Q: What does r2SCAN give for an O atom (bonded to 1 In, 1 Ga and 1 Zn; 3.15 Å from the defect) at interstitial H (charge -1; as a hydroxyl; nearest metals Ga at 2.3 Å, In at 2.3 Å, In at 2.6 Å, In at 2.9 Å and Ga at 2.9 Å) in amorphous In-Ga-Zn oxide (In:Ga:Zn = 3:2:1) (remark: such values missed their lab check; a learned potential made the glass; it may ionize in a larger cell; metals trap two of the electrons, and in HSE06 such forms are almost never as stable as charge +1)?
A: The ¹⁷O QCC (C_Q) is 5.74 MHz and the EFG asymmetry parameter η is 0.45.

Q: What does HSE06 on r2SCAN geometries give for an O atom (bonded to 2 Ga and 2 Zn; 3.75 Å from the defect) at interstitial H (charge -1; as a hydroxyl; nearest metals Zn at 2.4 Å, Zn at 2.5 Å, Ga at 2.6 Å, Zn at 2.7 Å and Ga at 3.2 Å) in amorphous Ga-Zn oxide (Ga:Zn = 1:2) (remark: such values missed their lab check; a learned potential made the glass; the structure isn't a minimum in HSE06; metals trap two of the electrons, and in HSE06 such forms are almost never as stable as charge +1; includes a lasting rearrangement of the glass)?
A: The ¹⁷O QCC (C_Q) is -3.22 MHz.